monoclinic HfO2 in P21/c, Mg on Hf's site next to a vacancy of O, charge -2, on the O site with 4 Hf at 2.14 to 2.25 Å / DFT-r2SCAN (remark: such values missed their lab check, which had only other elements; the frozen core may make Hf's shifts 10 to 20% too large) / initial-state Hf 4f binding-energy shift from the perfect crystal (one atom 2.6 Å from the defect's centre): -0.75 eV / initial-state Hf 4f binding-energy shift from the perfect crystal (one atom 2.7 Å from the defect's centre): -0.80 eV / initial-state Hf 4f binding-energy shift from the perfect crystal (one atom 3.0 Å from the defect's centre): -0.56 eV / initial-state Hf 4f binding-energy shift from the perfect crystal (one atom 3.3 Å from the defect's centre): -0.58 eV